Simulation summary

According to PBEsol+DMFT at 600 K with a fixed double counting, paramagnetic, Th4CoPd14In (C2/m, no. 12) (double counting: fixed, bands: pbesol, kelvin: 600) has a DMFT bandgap E_g in the PM phase of 0.0 eV, a DMFT mass enhancement 1/Z of 1.78, a linear specific-heat coefficient γ (DMFT, per f.u.) of 20.0 mJ/(mol K²), a largest PM-state long-lived site magnetic moment along one axis calculated with DMFT of 0.70 Bohr magnetons and a maximum root-mean-square z component of the instantaneous local moment in DMFT of 1.46 Bohr magnetons.

According to r2SCAN, GeW2O7 (P-1) has an enthalpy of formation of -2.1 eV/atom.